Simulation summary

ScMgSe2 [P-3m1, no. 164] | r2SCAN meta-GGA | density 4.58 g/cm³ | E_compound − E_competing phases 69 meV per atom | cohesive energy (E_coh) 4.28 eV/atom | N(E_F) 0.49 per eV per atom
Mo2AlCsO8 [P-3m1, no. 164] | DFT (PBE) | density 3.45 g/cm³ | E_compound − E_competing phases -34 meV per atom | cohesive energy (E_coh) 5.78 eV/atom